{"compound": "V2TaNb2C5", "space_group": "C2/m", "method": "r2SCAN", "shortest distance between two atoms [Å]": 2.075}
{"compound": "monoclinic Nb2O2F3", "space_group": "C2/c", "method": "r2SCAN", "shortest distance between two atoms [Å]": 1.957}
{"compound": "monoclinic Sc2Fe2CSn2", "space_group": "C2/m", "method": "r2SCAN", "shortest distance between two atoms [Å]": 1.972}
{"compound": "thortveitite-type Ca2As2O7", "method": "HSE06", "shortest distance between two atoms [Å]": 1.663}